DFT results

r2SCAN meta-GGA gives a Ga atom (bonded to 4 O at 1.81 to 1.89 Å) in amorphous In-Ga-Zn oxide (In:Ga:Zn = 1:2:1) (defect-free, quenched sample 7) (remark: such values missed their lab check; a learned potential made the glass) a ⁷¹Ga quadrupole coupling constant (C_Q) of 19.5 MHz and a quadrupolar asymmetry parameter ηQ of 0.64. r2SCAN meta-GGA gives a Ga atom (bonded to 5 O; 2.36 Å from the defect) at an O vacancy holding two H (charge +2; as one H on metal and a hydroxyl; the missing O was bonded to 1 In and 2 Ga; nearest metals Ga at 1.9 Å, In at 2.2 Å, Ga at 2.5 Å, Ga at 2.8 Å and Ga at 3.6 Å) in amorphous indium gallium oxide with an atomic In:Ga ratio of 1:2 (remark: such values missed their lab check; a learned potential made the glass) a ⁷¹Ga quadrupole coupling constant (C_Q) of 11.3 MHz and a quadrupolar asymmetry parameter ηQ of 0.29. HSE06 on r2SCAN geometries gives a Ga atom (bonded to 4 O; 3.66 Å from the defect) at an O vacancy (charge +2; the missing O was bonded to 3 Ga; nearest metals Ga at 2.7 Å, Ga at 2.7 Å, Ga at 3.3 Å, Zn at 3.3 Å and Ga at 3.3 Å) in amorphous gallium zinc oxide with an atomic Ga:Zn ratio of 2:1 (remark: such values missed their lab check; a learned potential made the glass; the sign means little, as η is near 1) a ⁷¹Ga quadrupole coupling constant (C_Q) of -15.1 MHz. HSE06 on r2SCAN geometries gives a Ga atom (bonded to 4 O; 3.37 Å from the defect) at an O vacancy (charge +2; the missing O was bonded to 3 Ga; nearest metals Ga at 2.4 Å, Ga at 2.8 Å, Ga at 2.9 Å, Ga at 3.2 Å and Ga at 3.3 Å) in a-InGaZnO (In:Ga:Zn = 1:4:1) (remark: such values missed their lab check; a learned potential made the glass; includes a lasting rearrangement of the glass) a ⁷¹Ga quadrupole coupling constant (C_Q) of 22.5 MHz. LAK on r2SCAN geometries predicts that a Ga atom (bonded to 4 O; 3.48 Å from the defect) at an O vacancy holding two H (charge 0; as two H on metals; the missing O was bonded to 2 Ga and 1 Zn; nearest metals Ga at 1.7 Å, Ga at 2.0 Å, Zn at 2.4 Å, Zn at 3.0 Å and Zn at 3.3 Å) in amorphous gallium zinc oxide with an atomic Ga:Zn ratio of 1:1 (remark: such values missed their lab check; a learned potential made the glass) has a ⁷¹Ga quadrupole coupling constant (C_Q) of 16.3 MHz. HSE06 on r2SCAN geometries gives a Ga atom (bonded to 4 O; to 5 O without the defect; 3.92 Å from the defect) at an O vacancy holding one H (charge -1; as H on metal; the missing O was bonded to 3 Ga; nearest metals Ga at 1.8 Å, Ga at 1.8 Å, Ga at 2.6 Å, Ga at 3.4 Å and Ga at 3.5 Å) in amorphous indium gallium oxide with an atomic In:Ga ratio of 1:5 (remark: such values missed their lab check; a learned potential made the glass; metals trap two of the electrons, and in HSE06 such forms are almost never as stable as charge +1; includes a lasting rearrangement of the glass) a ⁷¹Ga quadrupole coupling constant (C_Q) of -26.1 MHz. LAK on r2SCAN geometries predicts that a Ga atom (bonded to 6 O; 3.90 Å from the defect) at an O vacancy with one H 2.6 Å away (charge -1; as H on metal; the missing O was bonded to 1 In, 1 Ga and 1 Zn; the metals nearest to the vacant site are In at 1.5 Å, Ga at 1.6 Å, Ga at 2.6 Å, Ga at 3.5 Å and Ga at 3.6 Å) in amorphous InGaZnO4 (remark: such values missed their lab check; a learned potential made the glass; the structure isn't a minimum in HSE06; metals trap two of the electrons, and in HSE06 such forms are almost never as stable as charge +1) has a ⁷¹Ga quadrupole coupling constant (C_Q) of 12.0 MHz. r2SCAN meta-GGA gives a Ga atom (bonded to 4 O at 1.81 to 1.88 Å) (the 3rd highest in coupling of 4 such) in amorphous gallium zinc oxide with an atomic Ga:Zn ratio of 5:1 (pristine, quenched model 6) (remark: such values missed their lab check; a learned potential made the glass) a ⁷¹Ga quadrupole coupling constant (C_Q) of 13.4 MHz and a quadrupolar asymmetry parameter ηQ of 0.13. HSE06 on r2SCAN geometries predicts that a Ga atom (bonded to 5 O at 1.87 to 2.11 Å) in a-InGaZnO (In:Ga:Zn = 3:2:1) (pristine, quenched model 7) (remark: such values missed their lab check; a learned potential made the glass) has a ⁷¹Ga quadrupole coupling constant (C_Q) of -11.0 MHz. LAK on r2SCAN geometries predicts that a Ga atom (bonded to 4 O; 3.39 Å from the defect) at an O vacancy holding two H (charge +2; as one H on metal and a hydroxyl; the missing O was bonded to 1 Ga and 3 Zn; nearest metals Ga at 1.6 Å, Zn at 2.1 Å, Zn at 2.1 Å, Zn at 2.6 Å and In at 3.4 Å) in a-InGaZnO (In:Ga:Zn = 1:3:6) (remark: such values missed their lab check; a learned potential made the glass) has a ⁷¹Ga quadrupole coupling constant (C_Q) of -19.3 MHz. HSE06 on r2SCAN geometries predicts that a Ga atom (bonded to 5 O; 3.95 Å from the defect) (the lower in coupling of 2 such) at an O vacancy holding one H (charge +1; as H on metal; the missing O was bonded to 1 In, 1 Ga and 1 Zn; nearest metals In at 1.7 Å, Zn at 2.1 Å, Ga at 2.4 Å, In at 3.2 Å and In at 3.4 Å) in a-InGaZnO (In:Ga:Zn = 2:3:1) (remark: such values missed their lab check; a learned potential made the glass; includes a lasting rearrangement of the glass) has a ⁷¹Ga quadrupole coupling constant (C_Q) of -21.3 MHz. r2SCAN meta-GGA gives a Ga atom (bonded to 4 O at 1.80 to 1.88 Å) in amorphous indium gallium oxide with an atomic In:Ga ratio of 2:1 (pristine, quenched model 3) (remark: such values missed their lab check; a learned potential made the glass) a ⁷¹Ga quadrupole coupling constant (C_Q) of 22.2 MHz and a quadrupolar asymmetry parameter ηQ of 0.65.